At the HSEsol level, LaMnFeSi2 (lanthanum manganese iron silicide) (I-4m2) shows a calculated energy band gap of 0.00 eV.
At the HSE06 level, Zr3AlO (zirconium aluminum oxide) (Cmcm) shows a DOS within ~0.4 eV of EF of 0.432 states/eV per atom.
At the sX-LDA level, Co2YSiP (I4mm) shows a largest on-site spin moment of 2.003 μ_B.
At the r2SCAN level, a Ti-on-Ge substitution in L21 Co2FeGe (1 in 8) (remark: doubtful) shows a DOS within ~0.4 eV of EF of 0.314 states/eV per atom and a spin polarisation of the electronic states near the Fermi level of 0.33 %.